Calculated properties

Calculations on a neutral bismuth vacancy in Bi2InSe4Cl (space group C2/m, No. 12) (24-atom cell) with MGGAC (remark: doubtful) yield a calculated maximum gap around the Fermi energy of 0.922 eV. Calculations on the (100) face of ZrCuGeAs (space group P4/nmm, No. 129) (5.5 Å film) with optPBE-vdW yield a density of states N(E) averaged over approximately EF ± 0.2 eV of 0.743 states/eV per atom. Calculations on the (10-10) face of Ni2Zn2Ge (nickel zinc germanide) (space group P-3m1, No. 164) (3.4 Å film) with PBEsol yield a work function φ of 4.48 eV. With optB88-vdW, we obtain for a neutral rhodium vacancy (9-fold site) in intermetallic Y3Rh4In7 (space group P-1, No. 2) (28-atom cell) a density of states N(E) averaged over approximately EF ± 0.4 eV of 0.555 states/eV per atom. Calculations on a neutral germanium vacancy (next to 2 Si and 2 Sn) in Sn5Ge3Si4 (space group P1, No. 1) (24-atom cell, from the pure elements) with PBEsol (remark: doubtful) yield an energy of formation of 0.96 eV. With HSE06, we obtain for TiRu2Pt2Al3 (space group P4mm) a density of states N(E) averaged over approximately EF ± 0.4 eV of 0.204 states/eV per atom. Calculations on intermetallic Sc6Ag5AuAl6 (space group P3, No. 143) with r2SCAN yield an average volume per atom of 18.6 Å³ per atom. With sX-LDA, we obtain for the (100) face of Li2AgAsS4 (space group I-42m, No. 121) (5.5 Å film) a calculated minimum vertical band gap of 2.793 eV.